DFT results

hybrid DFT (HSE06) predicts that a nearest-neighbor In_Hf–Liᵢ pair in monoclinic HfO₂ (space group P2₁/c, No. 14) (charge -1, spin 1/2, about C1 symmetry, nucleus: Hf with 7 O at 2.04 to 2.24 Å, 3.31 Å from the atom with the most spin) (remark: this charge is never the stable one) has a spin density integrated over the atom's Voronoi cell of 0.032 electrons, a s-orbital spin population in the atom's PAW sphere of 0.001 electrons and a d-projected spin magnetization within the atom's PAW sphere of 0.031 electrons.